(1 0 0) Cs2VOF5 surface in I4mm, film thickness 9.3 Å | optPBE-vdW (remark: doubtful: it includes the strain energy of another functional's geometry) | surface energy γ: 0.25 J/m2